First-principles data

| formula | space group | case | method | remark | result |
|---|---|---|---|---|---|
| Sr₅Se₄Te | Immm, #71 | under uniaxial strain of +1.2% in the [001] direction | BEEF-vdW | - | calculated band gap 2.17 eV |
| Co₂MnVTa₂ | C2/m, #12 | - | r²SCAN+rVV10 | doubtful | total magnetic moment per atom 0.51 μB per atom |
| Si2GeC | C2/m | - | r²SCAN+SOC | doubtful: it includes the strain energy of another functional's geometry | mixing enthalpy with respect to C2/m SiGe and C2/m SiC 110.5 meV per atom |
| CuSi₂P₃ | Imm2, #44 | P = 12 GPa | r²SCAN | - | maximum distance from Cu to its first-shell neighbors 2.185 Å; ΔV/V -8.813 % |